Simulation summary

Calculations on the etch step Cl(g) → Cl (on the site's own Si), with the surface's Si-Si and Si-Si (the named bond) parted (the first reaction of Cl• near the Si-Si back bond of (*Si)2SiCl2; once the site has reacted with 1 Cl2) on Si(111) terminated with one Cl per outermost Si atom (1.15 nm² cell) with HSE06-D3(BJ)//r2SCAN+rVV10 (remark: this method missed its lab check on barriers; an adsorbed atom starts beneath the surface; another bond may react more easily; includes the strain of a crowded layer; its electronic state is in doubt; semilocal DFT tends to lower or remove radicals' barriers) yield an activation barrier in the reverse direction of 2.43 eV.